ordered Ge$_{0.125}$Si$_{0.875}$O$_{2}$ in P3$_{1}$21; HSE06 hybrid DFT (remark: without LO-TO splitting); highest zone-center phonon 1217 cm⁻¹
AgSi$_{2}$P$_{3}$ in Cmc2$_{1}$; HSEsol; formation energy -0.16 eV per atom
Mg5In2Ga in I4/mcm, (001) surface; DFT-LDA; surface energy 0.67 J/m²
cubic InN; r2SCAN+rVV10; magnetic moment 0.00 μB per atom
Ti$_{3}$Ru$_{3}$AsP$_{2}$ in P3; linear response in PBEsol; electron-phonon coupling λ 1.64
IrPTe in P2$_{1}$3, temperature: 300; Boltzmann equation in r2SCAN; mean lattice thermal conductivity in r2SCAN at 300 K 36.3 W/(m K); lattice thermal conductivity in its worst direction at 300 K by the Boltzmann equation in r2SCAN 36.27 W/(m K); ratio of the best direction's lattice thermal conductivity to the worst's at 300 K by the Boltzmann equation in r2SCAN 1.00; mean width of the phonons, as a share of their frequency, at 300 K by the Boltzmann equation in r2SCAN 0.20 %; share of the lattice thermal conductivity that is tunnelling between modes at 300 K by the Boltzmann equation in r2SCAN 0.00 %
PdGe$_{2}$O$_{6}$ in P$\bar{3}$1m; HSE06 hybrid DFT; theoretical least direct gap 1.97 eV
Bi$_{2}$SbAsO$_{8}$ in P2$_{1}$; r2SCAN+rVV10; volume 12.3 Å³ per atom
2H delafossite CuCrO$_{2}$; r2SCAN+U, quasi-harmonic to first order; thermal expansion along c at 300 K by r2SCAN+U 0.6 10⁻⁶/K
CsTiWO4(AsO4) in P3; r2SCAN meta-GGA; electronic permittivity by r2SCAN 3.23
Al7O3N5 in R3m; r2SCAN meta-GGA; theoretical least direct gap 2.95 eV
Y$_{2}$Sn$_{2}$O$_{5}$S$_{2}$ in I4/mmm; r2SCAN+rVV10; electrons' distance to the next band at their edge 1.16 eV; holes' least distance to the next band, among the states near their edge 0.00 eV; hole mass in the lightest direction 0.55 mₑ; distance from the holes' edge to the other spin's 0.00 eV; holes' distance to the next band at their edge 0.00 eV